Simulation summary

r²SCAN run on monoclinic As₅SeY₆ (C2/m) finished: shear modulus = 58 GPa, modulus of elasticity = 141 GPa
r²SCAN run on orthorhombic Al₂Hf₃Pd₃ (Cmcm) finished: V/N = 18 Å^3/atom
r²SCAN run on HfZr7O16 (P1) finished: total magnetic moment per atom = 0.0 μB/atom
r²SCAN run on hexagonal CoHo₆Sb₂ (P6̄2m) finished: E_f = -0.7 eV per atom
r²SCAN run on triclinic As₂S₄Sr (P1) finished: shear modulus = 10 GPa, modulus of elasticity = 25 GPa
r²SCAN run on monoclinic Cu₃PSSe₃ (Cm) finished: V/N = 20 Å^3/atom
derived from a search for surface states (r²SCAN) run on orthorhombic AgNbO₃ (Cmcm) (remark: may differ on a face or cut of like energy; a learned potential puts a cut that couldn't be used 0.12 J/m² lower; the crystal distorts in a learned potential) finished: fraction of the bulk semilocal band gap retained at the surface = 85 %
r²SCAN+rVV10 run on LaNiI (P63/mmc) finished: density ρ = 6.15 g/cm³, energy relative to competing phases = 39 meV atom⁻¹, E_coh = 4.49 eV per atom, electronic density of states at the Fermi level N(EF) = 0.79 per eV per atom
HSE06 run on stephanite (Ag₅S₄Sb) finished: calculated band gap Eg = 1.6 eV; vs measured: band gap 1.6 eV (stephanite)
RPBE run on rhombohedral C₂HfTa(101̄4) slab (R3̄m) finished: adsorption energy of CO calculated with the RPBE functional = -0.54 eV
r²SCAN+rVV10 run on monoclinic N₅Sc₄Ta (C2/m) finished: V/N = 11 Å^3/atom
r²SCAN+rVV10 run on tetragonal CaSb₃₂Sm₁₆Zn₇ (I4̄2m) finished: density ρ = 7.39 g/cm³, energy relative to competing phases = 45 meV atom⁻¹, electronic density of states at the Fermi level N(EF) = 0.38 per eV per atom